DFT results

free-standing ($\bar{1}$11) slab of monoclinic (P21/c) ZrO$_{2}$ with 6 cation layers, unpassivated, 44 Å² cell containing 2 Al_Zr and 1 oxygen vacancy, dopants in the first cation layer at the surface; one-shot HSE06 on r2SCAN+rVV10 orbitals and geometries (remark: not checked against measurements); solution energy relative to corundum and monoclinic ZrO$_{2}$ 0.874 eV per Al
free-standing ($\bar{1}$11) slab of monoclinic (P21/c) HfO$_{2}$ with 6 cation layers, bare, doped with 1 Al for Hf and 1 F for O per 44 Å² cell, dopants in the outermost cation layer; r2SCAN on r2SCAN+rVV10 geometries (remark: not checked against measurements); solution energy (taking up corundum and HF and giving off monoclinic HfO2 and H2O) -0.602 eV per Al; doping-induced change in the vacuum level difference (dopant-side surface minus opposite surface) -0.07 eV